DFT results

When TiW2B4 (P4_2/mmc, No. 131) is calculated with r2SCAN, the magnetization M is 0.0 μB/atom.
We ran PBEsol on La2ThV2N6 (I4/mmm, No. 139) and found that its E_surf for the lowest-energy termination of the most easily formed face is 0.96 J/m2 and its WF of the most easily formed facet in its most stable termination is 1.83 eV.
We ran r2SCAN+rVV10 on Li3Pt5 (P-6m2, No. 187) and found that its atomic volume is 14 A^3/atom.
We ran r2SCAN on Ba2Gd7Sb5Te4 (I4/mmm, No. 139) and found that its ΔH_f is -1.5 eV/atom.